fluorinated ($\bar{1}$11) surface of monoclinic ZrO$_2$ with 18.0 F atoms per nm², reaction Zr* + 4 F* + THF(g) → Zr vacancy + ZrF4(THF)(g) at a top Zr atom (originally bonded to 6 F; already out on the surface, 6.4 Å from its lattice site), after surface restructuring, in a cell of 1.33 nm²
functional: ωB97M-V//r²SCAN+rVV10
remark: not checked against measurements; the surface has many rebuilt forms, and lower ones may exist; the surface is metastable, as it has a lower form
overall reaction energy, normalised to the number of atoms removed: 1.50 eV